First-principles data

At the r2SCAN level, Cu₃O₁₆W₄Zn (No. 1) shows an elastic tensor component C11 of 202 GPa, an elastic tensor component C12 of 115 GPa, an elastic tensor component C13 of 101 GPa, an elastic tensor component C22 of 292 GPa, an elastic tensor component C23 of 115 GPa and an elastic tensor component C33 of 190 GPa.

At the r2SCAN+rVV10 level, KSbSe₂ (No. 2) shows an elastic tensor component C24 of 0.3 GPa, an elastic tensor component C25 of -0.4 GPa, an elastic tensor component C26 of 0.3 GPa, an elastic tensor component C34 of -7.6 GPa, an elastic tensor component C35 of 0.8 GPa and an elastic tensor component C36 of -0.8 GPa.

At the r2SCAN level, As₂BaHfO₈ (No. 12) shows an elastic tensor component C46 of -13.6 GPa.

According to r2SCAN, LiO₆Sr₃Ta (No. 167) has an elastic tensor component C11 of 187 GPa, an elastic tensor component C12 of 82.2 GPa, an elastic tensor component C13 of 48.2 GPa, an elastic tensor component C33 of 187 GPa, an elastic tensor component C44 of 45.7 GPa and an elastic tensor component C14 of -5.5 GPa.

At the r2SCAN level, AgAuZr (No. 11) shows an elastic tensor component C44 of 15.1 GPa, an elastic tensor component C55 of 62.0 GPa, an elastic tensor component C66 of 41.5 GPa, an elastic tensor component C15 of -6.7 GPa, an elastic tensor component C25 of 6.6 GPa and an elastic tensor component C35 of -3.5 GPa.

According to r2SCAN+U, CoMnO₇P₂ (No. 1) has an elastic tensor component C24 of 0.7 GPa, an elastic tensor component C25 of 8.9 GPa, an elastic tensor component C26 of 20.2 GPa, an elastic tensor component C34 of 17.7 GPa, an elastic tensor component C35 of 20.4 GPa and an elastic tensor component C36 of 7.8 GPa.

According to r2SCAN, B₂PuTc (No. 62) has an elastic tensor component C11 of 278 GPa, an elastic tensor component C12 of 116 GPa, an elastic tensor component C13 of 115 GPa, an elastic tensor component C22 of 364 GPa, an elastic tensor component C23 of 145 GPa and an elastic tensor component C33 of 322 GPa.

At the r2SCAN level, MgPt₂Zr (No. 225) shows an elastic tensor component C11 of 193 GPa, an elastic tensor component C12 of 147 GPa and an elastic tensor component C44 of 58.3 GPa.

At the r2SCAN level, τ-boride AlB₁₄Ni₂₀ shows an elastic tensor component C11 of 429 GPa, an elastic tensor component C12 of 191 GPa and an elastic tensor component C44 of 97.0 GPa.

According to r2SCAN+rVV10, C₅H₄NBr₃ (No. 12) has an elastic tensor component C11 of 31.9 GPa, an elastic tensor component C12 of 3.8 GPa, an elastic tensor component C13 of 17.5 GPa, an elastic tensor component C22 of 21.2 GPa, an elastic tensor component C23 of 3.3 GPa and an elastic tensor component C33 of 36.4 GPa.

At the r2SCAN level, Ag₄AlGa₃Sr₂ (No. 115) shows an elastic tensor component C11 of 95.1 GPa, an elastic tensor component C12 of 31.2 GPa, an elastic tensor component C13 of 54.9 GPa, an elastic tensor component C33 of 91.5 GPa, an elastic tensor component C44 of 29.9 GPa and an elastic tensor component C66 of 19.9 GPa.

At the r2SCAN level, Hf₂Mg₃N₆Ti (No. 12) shows an elastic tensor component C46 of 39.6 GPa.

At the r2SCAN level, La₂RhSn₄ (No. 38) shows an elastic tensor component C11 of 127 GPa, an elastic tensor component C12 of 39.6 GPa, an elastic tensor component C13 of 45.1 GPa, an elastic tensor component C22 of 117 GPa, an elastic tensor component C23 of 51.2 GPa and an elastic tensor component C33 of 90.2 GPa.

According to r2SCAN+rVV10, In₂SnTe₂ (No. 12) (remark: elastically unstable) has an elastic tensor component C11 of 55.4 GPa, an elastic tensor component C12 of 10.6 GPa, an elastic tensor component C13 of 17.6 GPa, an elastic tensor component C22 of 48.9 GPa, an elastic tensor component C23 of 29.0 GPa and an elastic tensor component C33 of 44.3 GPa.

According to r2SCAN, AlCa₂F₈ (No. 12) has an elastic tensor component C46 of 14.4 GPa.

According to r2SCAN, Ag₂La₈Pd (No. 12) has an elastic tensor component C11 of 57.2 GPa, an elastic tensor component C12 of 25.6 GPa, an elastic tensor component C13 of 30.0 GPa, an elastic tensor component C22 of 53.4 GPa, an elastic tensor component C23 of 32.6 GPa and an elastic tensor component C33 of 51.8 GPa.

According to r2SCAN, BaMg₃Sn₂ (No. 12) has an elastic tensor component C44 of 28.0 GPa, an elastic tensor component C55 of 26.6 GPa, an elastic tensor component C66 of 23.2 GPa, an elastic tensor component C15 of -7.4 GPa, an elastic tensor component C25 of 4.4 GPa and an elastic tensor component C35 of 3.7 GPa.

At the r2SCAN level, MnPd₄Zn₅ (No. 123) (remark: elastically unstable) shows an elastic tensor component C11 of 134 GPa, an elastic tensor component C12 of 159 GPa, an elastic tensor component C13 of 122 GPa, an elastic tensor component C33 of 176 GPa, an elastic tensor component C44 of 84.4 GPa and an elastic tensor component C66 of 88.8 GPa.

At the r2SCAN level, B₂CY (No. 55) shows an elastic tensor component C44 of 136 GPa, an elastic tensor component C55 of 112 GPa and an elastic tensor component C66 of 164 GPa.

At the r2SCAN level, ordered Ag₂Te₀.₅Se₂.₅ (No. 87) shows an elastic tensor component C11 of 99.0 GPa, an elastic tensor component C12 of 46.8 GPa, an elastic tensor component C13 of 47.3 GPa, an elastic tensor component C33 of 141 GPa, an elastic tensor component C44 of 17.0 GPa and an elastic tensor component C66 of 20.4 GPa.

According to r2SCAN+rVV10, C₂₆H₂₀B₂Cl₂N₄O₄ (No. 2) has an elastic tensor component C45 of -1.8 GPa, an elastic tensor component C46 of -0.7 GPa and an elastic tensor component C56 of -1.1 GPa.

According to r2SCAN, IrNiSc₂ (No. 123) has an elastic tensor component C11 of 231 GPa, an elastic tensor component C12 of 94.4 GPa, an elastic tensor component C13 of 109 GPa, an elastic tensor component C33 of 206 GPa, an elastic tensor component C44 of 66.9 GPa and an elastic tensor component C66 of 61.5 GPa.

According to r2SCAN, Gd₂O₄Zn (No. 12) has an elastic tensor component C46 of -14.3 GPa.

According to r2SCAN+rVV10, aluminum arsenite (No. 148) has an elastic tensor component C11 of 278 GPa, an elastic tensor component C12 of 66.7 GPa, an elastic tensor component C13 of 12.0 GPa, an elastic tensor component C33 of 30.4 GPa, an elastic tensor component C44 of 9.2 GPa and an elastic tensor component C14 of 1.5 GPa.